amorphous InGaZnO4 of low density (5.53 g/cm³), In atom (neighbours O at 2.08, 2.13, 2.13, 2.22 and 2.39 Å; nearest metal Zn at 3.13 Å; 2.81 Å from the defect) at an O vacancy with one H 3.2 Å away (charge 0; as H on metal; the missing O was bonded to 3 In and 1 Ga; the metals nearest to the vacant site are In at 1.9 Å, Zn at 2.1 Å, In at 2.3 Å, Ga at 3.0 Å and Ga at 3.5 Å)
functional: r²SCAN
remark: not checked against measurements; a learned potential made the glass; this method's Ga and In couplings were 30 to 70% too small in two measured radicals; the isotropic part lacks core polarization; this form is never the stable one in HSE06
isotropic hyperfine constant A_iso of ¹¹⁵In: 310 MHz
principal value of A(¹¹⁵In) with the smallest magnitude: 304 MHz
middle eigenvalue of the In-115 hyperfine matrix (ordered by magnitude): 304 MHz
largest-magnitude principal value of the ¹¹⁵In hyperfine tensor: 323 MHz

a-InGaZnO (In:Ga:Zn = 1:4:1), In atom (neighbours O at 2.08, 2.11, 2.12, 2.16 and 2.16 Å; nearest metal Ga at 3.10 Å; 5.75 Å from the defect) at an O vacancy holding one H (charge 0; as H on metal; the missing O was bonded to 1 In, 1 Ga and 1 Zn; nearest metals In at 1.9 Å, Ga at 1.9 Å, Zn at 2.3 Å, Ga at 3.5 Å and Ga at 3.7 Å)
functional: HSE06 on r2SCAN geometries
remark: not checked against measurements; a learned potential made the glass; it may ionize in a larger cell; this method's Ga and In couplings were 30 to 70% too small in two measured radicals; the isotropic part lacks core polarization; this form is never the stable one in HSE06
isotropic hyperfine constant A_iso of ¹¹⁵In: 273 MHz
principal value of A(¹¹⁵In) with the smallest magnitude: 270 MHz
middle eigenvalue of the In-115 hyperfine matrix (ordered by magnitude): 270 MHz
largest-magnitude principal value of the ¹¹⁵In hyperfine tensor: 281 MHz

a-InGaZnO (In:Ga:Zn = 5:1:6), In atom (neighbours O at 2.08, 2.13, 2.17 and 2.27 Å; H at 2.00 Å; nearest metal Zn at 3.01 Å; 2.0 Å from the defect) at an O vacancy holding one H (charge 0; as H on metal; the missing O was bonded to 2 In and 2 Zn; nearest metals In at 1.7 Å, In at 2.1 Å, Zn at 2.5 Å, Zn at 2.7 Å and Zn at 2.9 Å)
functional: HSE06 on r2SCAN geometries
remark: not checked against measurements; a learned potential made the glass; it may ionize in a larger cell; this method's Ga and In couplings were 30 to 70% too small in two measured radicals; the isotropic part lacks core polarization; this form is never the stable one in HSE06
isotropic hyperfine constant A_iso of ¹¹⁵In: 404 MHz
principal value of A(¹¹⁵In) with the smallest magnitude: 375 MHz
middle eigenvalue of the In-115 hyperfine matrix (ordered by magnitude): 376 MHz
largest-magnitude principal value of the ¹¹⁵In hyperfine tensor: 461 MHz

amorphous In-Ga-Zn oxide (In:Ga:Zn = 2:1:1), In atom (neighbours O at 2.10, 2.17, 2.19, 2.25, 2.31 and 2.32 Å; nearest metal Ga at 3.24 Å; 5.18 Å from the defect) at an O vacancy holding one H (charge 0; as H on metal; the missing O was bonded to 1 In, 1 Ga and 1 Zn; nearest metals Ga at 1.7 Å, Zn at 1.9 Å, In at 2.5 Å, In at 3.7 Å and In at 3.9 Å)
functional: HSE06 on r2SCAN geometries
remark: not checked against measurements; a learned potential made the glass; it may ionize in a larger cell; this method's Ga and In couplings were 30 to 70% too small in two measured radicals; the isotropic part lacks core polarization; this form is never the stable one in HSE06
isotropic hyperfine constant A_iso of ¹¹⁵In: 176 MHz
principal value of A(¹¹⁵In) with the smallest magnitude: 171 MHz
middle eigenvalue of the In-115 hyperfine matrix (ordered by magnitude): 171 MHz
largest-magnitude principal value of the ¹¹⁵In hyperfine tensor: 185 MHz

indium gallium oxide (amorphous, 1 In per 2 Ga), In atom (neighbours O at 2.05, 2.11, 2.13, 2.25 and 2.26 Å; nearest metal Ga at 3.01 Å; 5.11 Å from the defect) at an O vacancy with one H 3.7 Å away (charge 0; as H on metal; the missing O was bonded to 3 Ga; the metals nearest to the vacant site are Ga at 1.8 Å, Ga at 1.9 Å, In at 2.7 Å, Ga at 2.9 Å and Ga at 3.8 Å)
functional: r²SCAN
remark: not checked against measurements; a learned potential made the glass; this method's Ga and In couplings were 30 to 70% too small in two measured radicals; the isotropic part lacks core polarization; this form is never the stable one in HSE06
isotropic hyperfine constant A_iso of ¹¹⁵In: 81.0 MHz
principal value of A(¹¹⁵In) with the smallest magnitude: 79.6 MHz
middle eigenvalue of the In-115 hyperfine matrix (ordered by magnitude): 79.9 MHz
largest-magnitude principal value of the ¹¹⁵In hyperfine tensor: 83.5 MHz

indium gallium oxide (amorphous, 1 In per 1 Ga), In atom (neighbours O at 2.16, 2.20, 2.21, 2.21, 2.24 and 2.34 Å; nearest metal Ga at 3.05 Å; 6.21 Å from the defect) at an O vacancy holding one H (charge 0; as H on metal; the missing O was bonded to 1 In and 2 Ga; nearest metals In at 2.1 Å, Ga at 2.1 Å, Ga at 2.2 Å, Ga at 3.1 Å and In at 3.4 Å)
functional: r²SCAN
remark: not checked against measurements; a learned potential made the glass; this method's Ga and In couplings were 30 to 70% too small in two measured radicals; the isotropic part lacks core polarization; this form is never the stable one in HSE06
isotropic hyperfine constant A_iso of ¹¹⁵In: 127 MHz
principal value of A(¹¹⁵In) with the smallest magnitude: 124 MHz
middle eigenvalue of the In-115 hyperfine matrix (ordered by magnitude): 125 MHz
largest-magnitude principal value of the ¹¹⁵In hyperfine tensor: 131 MHz

amorphous In-Ga-Zn oxide (In:Ga:Zn = 1:3:2), In atom (neighbours O at 2.07, 2.09, 2.12, 2.13 and 2.16 Å; nearest metal In at 3.16 Å; 5.01 Å from the defect) at an O vacancy holding one H (charge 0; as H on metal; the missing O was bonded to 2 Ga and 1 Zn; nearest metals Ga at 2.0 Å, Zn at 2.0 Å, Ga at 2.1 Å, Ga at 3.4 Å and Zn at 3.9 Å)
functional: HSE06 on r2SCAN geometries
remark: not checked against measurements; a learned potential made the glass; this method's Ga and In couplings were 30 to 70% too small in two measured radicals; the isotropic part lacks core polarization; this form is never the stable one in HSE06
isotropic hyperfine constant A_iso of ¹¹⁵In: 162 MHz
principal value of A(¹¹⁵In) with the smallest magnitude: 157 MHz
middle eigenvalue of the In-115 hyperfine matrix (ordered by magnitude): 157 MHz
largest-magnitude principal value of the ¹¹⁵In hyperfine tensor: 170 MHz

a-InGaZnO (In:Ga:Zn = 1:1:2), In atom (neighbours O at 2.06, 2.09, 2.11, 2.17 and 2.19 Å; nearest metal Ga at 3.17 Å; 4.07 Å from the defect) at an O vacancy with one H 4.0 Å away (charge 0; as H on metal; the missing O was bonded to 2 In and 2 Zn; the metals nearest to the vacant site are Ga at 1.8 Å, In at 2.0 Å, Zn at 2.1 Å, Zn at 2.8 Å and Zn at 3.3 Å)
functional: HSE06 on r2SCAN geometries
remark: not checked against measurements; a learned potential made the glass; this method's Ga and In couplings were 30 to 70% too small in two measured radicals; the isotropic part lacks core polarization; this form is never the stable one in HSE06
isotropic hyperfine constant A_iso of ¹¹⁵In: 52.1 MHz
principal value of A(¹¹⁵In) with the smallest magnitude: 50.4 MHz
middle eigenvalue of the In-115 hyperfine matrix (ordered by magnitude): 50.5 MHz
largest-magnitude principal value of the ¹¹⁵In hyperfine tensor: 55.6 MHz